Calculated properties

Zn3In2Te6 (R3) by r²SCAN+rVV10 => bulk modulus 37 GPa
Co2PdTe6 (P-31m) by r²SCAN+rVV10 => bulk modulus 58 GPa
monoclinic Ba₃Ir₂Ga (P2₁/c, no. 14) by DFT (r2SCAN) => bulk modulus 33 GPa
Cd31CrO16Te16 (C2) by DFT (r2SCAN) => bulk modulus 66 GPa
NdDyTe2 (R-3m) by r²SCAN+rVV10 => bulk modulus 69 GPa
monoclinic ZrTiC (C2/m, no. 12) by DFT (r2SCAN) => bulk modulus 128 GPa
monoclinic SrFe₂(PO₄)₂ (P2₁/c, no. 14) by r²SCAN+U => bulk modulus 83 GPa
trigonal Si₃Te₂Se (P-3m1, no. 164) by r²SCAN+rVV10 => bulk modulus 59 GPa
Hg5Ga2Se8 (I-4m2) by r²SCAN+rVV10 => bulk modulus 44 GPa
hexagonal HfMn₆Sn₆ (P6/mmm, no. 191) by DFT (r2SCAN) => bulk modulus 66 GPa
tetragonal ThMg₄Al₂ (P4₂/mnm, no. 136) by DFT (r2SCAN) => bulk modulus 58 GPa
tetragonal Ti₆C₂N (P4₂/mnm, no. 136) by DFT (r2SCAN) => bulk modulus 202 GPa
rhombohedral Mn₃Fe₂ (R-3m, no. 166) by DFT (r2SCAN) => bulk modulus 100 GPa
trigonal ZrTi₃In₂N₂ (P3m1, no. 156) by DFT (r2SCAN) => bulk modulus 148 GPa
monoclinic BiScSe₃ (P2₁/m, no. 11) by DFT (r2SCAN) => bulk modulus 18 GPa
rock-salt scandium monophosphide by DFT (r2SCAN) => bulk modulus 103 GPa